Calculated properties

| Compound | Space group | System | Method | Remark | Result |
|---|---|---|---|---|---|
| Zr2PtNi2 | P4/mbm | (100) surface, 6.9 Å film | DFT-r2SCAN | - | work function 3.55 eV |
| Ge3 Se4 | C2/m, #12 | (010) slab, 3.7 Å film | DFT-PBEsol | - | calculated band gap 0.00 eV |
| Cr2 Ni1 Pd6 | Fmmm, #69 | - | DFT-PBEsol | not the ground state | net magnetic moment 0.57 μB per atom |
| La1 Rh1 Sn2 | R-3m, #166 | Ag at the Rh position (Ag_Rh), 1 in 8 | SevenNet-l3i5 (machine-learned potential) | - | substitution energy 1.12 eV |
| Ge1 Hf2 O16 Si1 Ti4 | Immm, #71 | - | DFT-r2SCAN | - | formation energy -3.19 eV per atom |
| La3 S1 Sb2 | P-3m1, #164 | (10-10) slab, 11.5 Å film | DFT-r2SCAN | - | work function 3.02 eV |
| Hf2Zr2NbN5 | Imm2 | (010) surface, 9.0 Å film | v2-sregTM | - | work function 2.35 eV |
| Al1 As2 B4 P2 Sb1 | Imm2, #44 | - | BEEF-vdW | - | volume 15.3 Å³ per atom |
| Ba1 N1 O1 Y1 | Pca2_1, #29 | (100) slab, 3.6 Å film | HISS | - | calculated smallest direct gap 2.023 eV |
| Ag1 Ca1 Sr1 | C2/m, #12 | (001) slab, 14.5 Å film | DFT-HSE06 | doubtful: it includes the strain energy of another functional's geometry | surface energy 0.53 J/m² |
| Al2 As1 In2 Sb3 | P3m1, #156 | (11-20) slab, 11.0 Å film | DFT-HSE06 | - | calculated smallest direct gap 1.468 eV |
| Cd2 S1 Se1 | P3m1, #156 | - | DFT (LDA) | doubtful: it includes the strain energy of another functional's geometry | formation energy -0.58 eV per atom |